ωB97X-D3(BJ) gives gaseous GeMe2Cl2⁺ (doublet, cation of: dichlorodimethylgermane) a Cl-Ge-Cl angle of 113 degrees.